First-principles data

Calculations on Ag2BeSSnTe3 [P1] with r2SCANh (remark: doubtful: it includes the strain energy of another functional's geometry) yield a BeAg2SnS4–BeAg2SnTe4 mixing energy (I-4 endmembers as reference) of 18.24 meV per atom.